| Formula | Space group | System | Method | Remark | Result |
|---|---|---|---|---|---|
| BiNiHf | F-43m | (110) in-plane biaxial strain of -3% | mBEEF | - | electronic density of states near the Fermi level (within about 0.2 eV) 0.526 states/eV per atom; Fermi velocity averaged over the Fermi surface 5.068 10⁵ m/s; strain energy 19.57 meV atom⁻¹; mean in-plane stress σ_∥ (positive = tensile) -5.734 GPa |
| Al7Cu2 | P-31m | - | DFT-PBEsol | doubtful | electronic density of states near the Fermi level (within about 0.2 eV) 0.329 states/eV per atom |
| ZnYSr | P4/nmm | - | AM05 | - | electronic density of states near the Fermi level (within about 0.2 eV) 1.237 states/eV per atom |
| ZnPdRhAg | F-43m | - | rSCAN | - | electronic density of states near the Fermi level (within about 0.2 eV) 0.832 states/eV per atom; Fermi velocity averaged over the Fermi surface 2.768 10⁵ m/s |
| Ti5Zn | P-6m2 | - | DFT (LDA) | - | electronic density of states near the Fermi level (within about 0.2 eV) 1.041 states/eV per atom |
| ordered In0.25Ga0.5Al0.25 | Pmmm | - | HSE12 | doubtful: the k-mesh, or the interpolation on it, may be too coarse | electronic density of states near the Fermi level (within about 0.2 eV) 0.325 states/eV per atom; Fermi velocity averaged over the Fermi surface 10.97 10⁵ m/s |
| In3Zr | I4/mmm | - | MS-PBEl | - | electronic density of states near the Fermi level (within about 0.2 eV) 0.345 states/eV per atom; Fermi velocity averaged over the Fermi surface 6.587 10⁵ m/s |
| 1T-platinum(IV) selenide | - | uniaxial [11-20] strain of +1.5%, laterally clamped | HSE06+D3(BJ) | doubtful: it relaxed to a cell whose proportions differ from the given one's by over 8% | electronic density of states near the Fermi level (within about 0.2 eV) 0.175 states/eV per atom; Fermi velocity averaged over the Fermi surface 3.906 10⁵ m/s; strain energy 3.039 meV atom⁻¹; uniaxial stress σ (positive in tension) 3.373 GPa |
| InAl3AsBi3 | R3m | - | DFT-PBEsol | - | electronic density of states near the Fermi level (within about 0.2 eV) 0.077 states/eV per atom; VRH shear modulus G 20.62 GPa; VRH-averaged elastic modulus E 53.70 GPa; stiffness matrix element C11 74.36 GPa; stiffness matrix element C12 32.82 GPa; stiffness matrix element C13 26.47 GPa |
| CuW7 | C2/m | same cell size and shape as W7Ag | AM05 | - | electronic density of states near the Fermi level (within about 0.2 eV) 0.504 states/eV per atom |
| Mn3Nb2Si | R-3m | - | r2SCAN+rVV10 | - | electronic density of states near the Fermi level (within about 0.2 eV) 0.805 states/eV per atom; spin polarization near the Fermi level 4.56 %; largest single-site spin moment (m_max) 1.853 μB |
| Mo2P3 | P-6m2 | (0001) in-plane biaxial strain of +1.5% | DFT (r2SCAN) | - | electronic density of states near the Fermi level (within about 0.2 eV) 0.188 states/eV per atom; strain energy 6.175 meV atom⁻¹; mean in-plane stress σ_∥ (positive = tensile) 4.071 GPa |
| MoHfSi | Fmmm | - | vdW-DF3-opt2 | - | electronic density of states near the Fermi level (within about 0.2 eV) 0.738 states/eV per atom |
| MoVP2 | P-3m1 | - | DFT-PBEsol | - | electronic density of states near the Fermi level (within about 0.2 eV) 0.436 states/eV per atom; Fermi velocity averaged over the Fermi surface 4.009 10⁵ m/s; VRH shear modulus G 153.0 GPa; VRH-averaged elastic modulus E 370.8 GPa; stiffness matrix element C11 329.0 GPa; stiffness matrix element C12 108.1 GPa |
| Al3Rh2Ti | P4/mmm | - | DFT (r2SCAN) | - | electronic density of states near the Fermi level (within about 0.2 eV) 0.383 states/eV per atom |
| A15 AuV3 | - | - | hybrid DFT (HSE06) | - | electronic density of states near the Fermi level (within about 0.2 eV) 0.933 states/eV per atom |
| GaPt2Mg4Ge | P-6m2 | - | DFT-PBEsol | - | electronic density of states near the Fermi level (within about 0.2 eV) 0.166 states/eV per atom; VRH shear modulus G 58.42 GPa; VRH-averaged elastic modulus E 145.9 GPa; stiffness matrix element C11 205.3 GPa; stiffness matrix element C12 95.19 GPa; stiffness matrix element C13 31.24 GPa |
| TiLuN2 | R-3m | same cell size and shape as YTiN2 | r2SCAN-L | - | electronic density of states near the Fermi level (within about 0.2 eV) 0.389 states/eV per atom; Fermi velocity averaged over the Fermi surface 4.915 10⁵ m/s |
| Al2PtLi | Fm-3m | - | DFT (r2SCAN) | - | electronic density of states near the Fermi level (within about 0.2 eV) 0.231 states/eV per atom; Fermi velocity averaged over the Fermi surface 10.40 10⁵ m/s; ħω_p (directional average) 7.159 eV; ρ_0λ averaged over transport directions 10.69 10⁻¹⁶ Ω m² |
| W2VN3 | R32 | - | LAK | - | electronic density of states near the Fermi level (within about 0.2 eV) 0.536 states/eV per atom |
| ordered In0.25Ga0.75P0.75Sb0.25 | R3m | - | DFT (r2SCAN) | - | electronic density of states near the Fermi level (within about 0.2 eV) 0.110 states/eV per atom |
| Pb3Co2Mn | Cmmm | same cell size and shape as MnCo2Sn3 | hybrid DFT (HSE06) | doubtful: it relaxed to a cell whose proportions differ from the given one's by over 8% | electronic density of states near the Fermi level (within about 0.2 eV) 0.241 states/eV per atom; spin polarization near the Fermi level 24.89 %; largest single-site spin moment (m_max) 4.070 μB |
| Sn3CdSe4 | P4/mmm | +1.5% [100]/[001] shear strain | DFT (r2SCAN) | - | electronic density of states near the Fermi level (within about 0.2 eV) 0.074 states/eV per atom; strain energy 0.328 meV atom⁻¹; stress in shear 0.267 GPa |
| AuRhWV | Pmmm | - | DFT-PBEsol | - | electronic density of states near the Fermi level (within about 0.2 eV) 0.810 states/eV per atom; Fermi velocity averaged over the Fermi surface 3.666 10⁵ m/s; VRH shear modulus G 129.8 GPa; VRH-averaged elastic modulus E 335.0 GPa; ν_VRH 0.290; isotropic aggregate V_P 5.356 km s⁻¹ |
| PdAu | Pmmn | same cell size and shape as AuCu | DFT-PBEsol | - | electronic density of states near the Fermi level (within about 0.2 eV) 0.738 states/eV per atom; Fermi velocity averaged over the Fermi surface 4.270 10⁵ m/s; ħω_p (directional average) 6.727 eV; ρ_0λ averaged over transport directions 8.069 10⁻¹⁶ Ω m² |
| AuPtNb2 | I4/mmm | - | hybrid DFT (HSE06) | - | electronic density of states near the Fermi level (within about 0.2 eV) 0.426 states/eV per atom; Fermi velocity averaged over the Fermi surface 6.941 10⁵ m/s |
| AlGaSc | P4/nmm | - | vdW-DF-cx | - | electronic density of states near the Fermi level (within about 0.2 eV) 0.652 states/eV per atom |
| MoW5 | P4/mmm | - | DFT (LDA) | - | electronic density of states near the Fermi level (within about 0.2 eV) 0.499 states/eV per atom |
| BiIn4 | P-3m1 | -0.8% strain applied along the [1-100] axis | DFT (LDA) | - | electronic density of states near the Fermi level (within about 0.2 eV) 0.416 states/eV per atom; strain energy 0.145 meV atom⁻¹; uniaxial stress σ (positive in tension) -0.195 GPa |
| Sr2AuGe | Amm2 | - | OFR2 | - | electronic density of states near the Fermi level (within about 0.2 eV) 0.636 states/eV per atom; Fermi velocity averaged over the Fermi surface 3.303 10⁵ m/s |
| GaRe5 | Cmmm | - | LDA (VWN) | - | electronic density of states near the Fermi level (within about 0.2 eV) 0.975 states/eV per atom |
| CrAs2 | C2/m | +1.5% uniaxial strain along [001] | HSEsol | - | electronic density of states near the Fermi level (within about 0.2 eV) 0.111 states/eV per atom; strain energy 2.946 meV atom⁻¹; uniaxial stress σ (positive in tension) 4.324 GPa |